Simulation summary

1. low-density amorphous InGaZnO4 (5.24 g/cm³), Ga atom (bonded to 4 O at 1.81 to 1.89 Å) (the higher in coupling of 2 such), defect-free, melt-quenched sample 2: DFT (r2SCAN) (remark: such values missed their lab check; a learned potential made the glass) quadrupole coupling C_Q of ⁷¹Ga 15.7 MHz, field-gradient asymmetry η 0.72